Simulation summary

the reaction Ru(C6H6)(chd)* → Ru(chd)* + C6H6* on Ru(0001) precovered with 5.0 O per nm², 1.59 nm² cell, chd: 1,3-cyclohexadiene by rev-vdW-DF2 (remark: this method missed its lab check on clean surfaces' barriers; the clean surface's value is doubtful; DFT didn't follow the whole path; the saddle is mainly another motion than the bond's breaking) → coverage-induced shift of the transition-state energy from its clean-surface value, both relative to the gas phase 0.26 eV
NH₃(ads) → NH₂(ads) + H(ads) on Mo(110) at a C₆H₆ precoverage of 1.1 nm⁻², 1.75 nm² cell by optB88-vdW//rev-vdW-DF2 (remark: the same calculation in rev-vdW-DF2 missed its lab check on clean surfaces' barriers; the clean surface's cell may differ in width) → coverage-induced shift of the transition-state energy from its clean-surface value, both relative to the gas phase 0.10 eV